{"formula": "Bi/Li-substituted BaTiO3 in the perovskite structure (1 Ba-site Bi and 1 Ba-site Li per 8 f.u.)", "case": "lowest-energy config. found, stress = 0, SG P4mm", "xc": "r²SCAN+rVV10", "remark": "not checked against measurements", "average Ba–ligand bond length [Å]": 2.820, "shortest nearest-neighbour bond length at Ba sites [Å]": 2.743, "ECN of Ba": 11.6, "largest Ba displacement magnitude u_max from ideal positions [Å]": 0.22, "average Li–ligand bond length [Å]": 2.036, "shortest nearest-neighbour bond length at Li sites [Å]": 2.036}
{"formula": "perovskite BaTiO3 where K substitutes for 4 Ba and Ta substitutes for 4 Ti, per 8 formula units", "case": "single special quasirandom structure, fully relaxed (zero stress), SG Cc", "xc": "r²SCAN+rVV10", "remark": "not checked against measurements", "average Ba–ligand bond length [Å]": 2.816, "shortest nearest-neighbour bond length at Ba sites [Å]": 2.712, "ECN of Ba": 11.8, "largest Ba displacement magnitude u_max from ideal positions [Å]": 0.12, "average K–ligand bond length [Å]": 2.839, "shortest nearest-neighbour bond length at K sites [Å]": 2.774}
{"formula": "perovskite BaTiO3 with 3 Y for Ba and 3 Al for Ti in 8 formula units", "case": "one quasi-random cell, stress-free, space group P1", "xc": "r²SCAN+rVV10", "remark": "not checked against measurements", "average Ba–ligand bond length [Å]": 2.776, "shortest nearest-neighbour bond length at Ba sites [Å]": 2.616, "ECN of Ba": 11.3, "largest Ba displacement magnitude u_max from ideal positions [Å]": 0.12, "average Y–ligand bond length [Å]": 2.486, "shortest nearest-neighbour bond length at Y sites [Å]": 2.326}